First-principles data

## pristine TiN(100), surface Ti atom (bonded to 5 N, and to Cl of the adsorbate; 0.1 Å below the adsorbate-free surface's top heavy atom; one of 3 alike) beside reacted Si(nPr)Cl3 (split into C3H7Cl2Si (on Ti) and Cl (on Ti)), at a coverage of 0.86/nm²
r²SCAN ΔSCF on r²SCAN+rVV10 geometries results
remark: its lab check passed, but had no case like this; other products may be lower
Ti 2p3/2 relative binding energy (substrate line set to zero): 0.23 eV
initial-state contribution to the Ti 2p3/2 core-level shift relative to the substrate peak: 0.35 eV
Ti 2p3/2 core-level shift from the substrate line (final-state part only): -0.12 eV

## bare C54-phase TiSi2(001), surface Ti atom (bonded to 7 Si, and to C and Co of the adsorbate; 0.1 Å below the adsorbate-free surface's top heavy atom) beside intact adsorbed CoCp(CO)2, at a coverage of 0.64/nm²
PBEsol ΔSCF on r²SCAN+rVV10 geometries results
remark: its lab check passed, but had no case like this; the thin slab distorts; the surface is metastable, as it has a lower form; at best metastable, as a reacted form is lower; a bond of the surface opens
Ti 2p3/2 relative binding energy (substrate line set to zero): 0.50 eV

## bare anatase-phase TiO2 (001) substrate, surface Ti atom (bonded to 5 O; 0.6 Å below the surface's top heavy atom; one of 9 alike)
PBEsol ΔSCF on r²SCAN+rVV10 geometries results
remark: the real surface's full reconstruction is left out; the substrate's Ti line converged slowly; less sure, as electrons probably drifted into a level that the hole pulls down; less sure for a transition metal in a compound
Ti 2p3/2 relative binding energy (substrate line set to zero): -0.32 eV